* YSc₅Sb₆ in C2/m: r2SCAN+rVV10 nearest neighbours (Sc–Sb) 2.89 Å, nearest neighbours (Y–Sb) 3.03 Å
* PdGeF₆ in P3̄1c: DFT (r2SCAN) nearest neighbours (Ge–F) 1.81 Å, nearest neighbours (Pd–F) 2.19 Å
* Mn₃Pd₁₂Au in P4/mmm: DFT (r2SCAN) nearest neighbours (Mn–Pd) 2.74 Å, nearest neighbours (Pd–Pd) 2.75 Å, nearest neighbours (Pd–Au) 2.77 Å
* SrPd₂Zn₅ in Immm: DFT (r2SCAN) nearest neighbours (Pd–Zn) 2.45 Å, nearest neighbours (Sr–Pd) 3.22 Å
* CaLaPdAu in Amm2: DFT (r2SCAN) nearest neighbours (Pd–Au) 2.94 Å, nearest neighbours (La–Pd) 3.07 Å, nearest neighbours (Ca–Au) 3.08 Å
* BaAc2TiN4 in Cmcm: DFT (r2SCAN) nearest neighbours (Ti–N) 1.87 Å, nearest neighbours (Ac–N) 2.59 Å, nearest neighbours (Ba–N) 2.97 Å
* ordered W₀.₂₅Mo₀.₇₅ in Immm: DFT (r2SCAN) nearest neighbours (Mo–Mo) 2.73 Å, nearest neighbours (W–Mo) 2.73 Å
* ordered Zn₂Ga₂.₅Al₀.₅ in P1̄: DFT (r2SCAN) nearest neighbours (Ga–Ga) 2.48 Å, nearest neighbours (Zn–Ga) 2.53 Å, nearest neighbours (Zn–Al) 2.54 Å
* KNa₃Al₄Se₆ in C2/m: r2SCAN+rVV10 nearest neighbours (Al–Se) 2.44 Å, nearest neighbours (Na–Se) 2.90 Å, nearest neighbours (K–Se) 3.34 Å
* BaLaBr5 in C2/c: r2SCAN+rVV10 nearest neighbours (La–Br) 3.01 Å, nearest neighbours (Ba–Br) 3.33 Å
* CsRb2At3 in P-3m1: r2SCAN+rVV10 nearest neighbours (Rb–At) 3.74 Å, nearest neighbours (Cs–At) 3.90 Å
* Mg₃In in Pmmm: DFT (r2SCAN) nearest neighbours (Mg–In) 3.13 Å, nearest neighbours (Mg–Mg) 3.13 Å
* LaIr₂SnAs in P4/nmm: DFT (r2SCAN) nearest neighbours (Ir–As) 2.47 Å, nearest neighbours (Ir–Sn) 2.65 Å, nearest neighbours (La–As) 3.25 Å
* WCr in Imma: DFT (r2SCAN) nearest neighbours (W–Cr) 2.62 Å
* Sr2Zn3In6 in P-62m: DFT (r2SCAN) nearest neighbours (Zn–In) 2.68 Å, nearest neighbours (Sr–In) 3.46 Å
* Hf₂V₂C₃ in C2/m: DFT (r2SCAN) nearest neighbours (V–C) 2.02 Å, nearest neighbours (Hf–C) 2.25 Å